Simulation summary

We ran PET-OMat-S (machine-learned potential) on Mo2Zr2C3 in R-3m, no. 166 and found that its energy of formation is -0.2 eV/atom. We ran PET-OMat-S (machine-learned potential) on TaWSiGe3 in C2, no. 5 and found that its energy of formation is -0.1 eV/atom. We ran r²SCAN on GaAl2Sb3 in P3m1 and found that its energy of formation is -0.2 eV/atom. When Pd4VW in P4/mmm, no. 123 is calculated with PET-OMat-S (machine-learned potential), the energy of formation is -0.2 eV/atom. We ran MACE-MPA-0 (machine-learned potential) on NiPt2Fe3 in C2/m, no. 12 and found that its energy of formation is -0.1 eV/atom. We ran GGA-PBEsol on Al6Mn2CeLa in Fm-3m, no. 225 and found that its energy of formation is -0.3 eV/atom. When CuAu3Mn in C2/c, no. 15 is calculated with GGA-PBEsol, the energy of formation is 0.0 eV/atom. We ran HSE on K2HgSiTe4 in P4/nbm (P-42m order with 100% unlike pairs) and found that its energy of formation is -0.6 eV/atom. When Al4NAsSb2 in P3m1, no. 156 is calculated with PET-OMat-S (machine-learned potential), the energy of formation is -0.1 eV/atom. We ran GGA-PBEsol on Hf5AlC2 in P-6m2 and found that its energy of formation is -0.6 eV/atom. We ran PET-MAD-S 1.6 (machine-learned potential) on ordered In0.75Ga0.25As0.5Sb0.5 in Pmm2, no. 25 and found that its energy of formation is -0.3 eV/atom. We ran PET-OMat-S (machine-learned potential) on Cu2AuSn in P4/mmm and found that its energy of formation is 0.0 eV/atom. When ordered GeS0.25Se0.5Te0.25 in P2/m, no. 10 is calculated with DFT-LDA, the energy of formation is -0.2 eV/atom. We ran GGA-PBEsol on Ni4CoY2Si3 in P-4m2, no. 115 and found that its energy of formation is -0.7 eV/atom. When CoMo2B2 in Immm, no. 71 is calculated with r²SCAN, the energy of formation is -0.5 eV/atom. We ran PET-OMAD-S (machine-learned potential) on Bi2Ag2CaLi2 in R-3m, no. 166 and found that its energy of formation is -0.5 eV/atom.